Simulation summary

compound & theory & remark & energy change on adsorbing an isolated atom on the surface (negative if bound) [eV] \\
\hline
Re adatom on W(100) & RPBE & the same calculation in r2SCAN+rVV10 missed its lab check on metal adatoms & -6.880 \\
Al adatom on Cu(110) & r2SCAN+rVV10 & this method missed its lab check on metal adatoms & -4.079 \\